Calculated properties

| Compound | Case | Method | Remark | Charge transition level above the a-Si3N4 VBM for -1 → 0, at the fixed geometry of the initial charge state [eV] | E(q = 0, geometry of q = -1) − E(q = 0, relaxed geometry) [eV] | Mass-weighted displacement ΔQ between charge states 0 and -1 [amu^½ Å] |
|---|---|---|---|---|---|---|
| W_Si near the SiO2/Si3N4 interface | 1.2 Å deep in the a-SiO2 layer measured from interface 2, bonded to 1 N and 3 O | hybrid DFT (HSE06) | one site in one model; a metastable level; includes a wider rearrangement of the stack; this method missed its lab check; includes rebonding | 1.04 | 2.48 | 10.8 |